2H-copper indium oxide (No. 194), +0.8% biaxial strain in the (11-20) plane
functional: PET-MAD-S 1.6+D3(BJ) (machine-learned potential)
lowest zone-center optical phonon frequency (negative if imaginary): 36.86 cm^-1